Calculated properties

1. the Σ33 (118)[1-10] symmetric tilt grain boundary in fcc Cu: r2SCAN (remark: this method missed its lab check; may include another fault beside the boundary; a lower structure may exist; may depend on the cell's size) grain boundary energy 0.693 J/m², excess volume per unit area 0.09 Å
2. asymmetric Σ3 (22-1)/(001) grain boundary with a [1-10] tilt axis in bcc W: r2SCAN (remark: this method missed its lab check) grain boundary energy 1.792 J/m², excess volume per unit area 0.19 Å
3. Σ59 (7-13)[11-2] symmetric tilt grain boundary in CsCl-type RuAl: PBEsol (remark: not checked against measurements; may depend on the cell's size) grain boundary energy 1.749 J/m²
4. the Σ85 (760)[001] symmetric tilt grain boundary in fcc Rh: PBEsol (remark: the same calculation in r2SCAN missed its lab check; a lower structure may exist; may depend on the cell's size) grain boundary energy 1.160 J/m²
5. Σ3 (112)[1-10] symmetric tilt grain boundary in diamond-cubic Ge: r2SCAN (remark: not checked against measurements) grain boundary energy 0.376 J/m², excess volume per unit area 0.42 Å
6. the Σ89 (850)[001] symmetric tilt grain boundary in fcc Ir: RPBE (remark: the same calculation in r2SCAN missed its lab check) grain boundary energy 1.829 J/m²
7. (120)-oriented twin boundary within monoclinic ZrO<sub>2</sub>: r2SCAN (remark: not checked against measurements) grain boundary energy 1.520 J/m², excess volume per unit area 0.25 Å
8. [1-10] symmetric tilt grain boundary Σ17(334) of body-centred cubic Nb: PBEsol (remark: the same calculation in r2SCAN missed its lab check) grain boundary energy 1.196 J/m²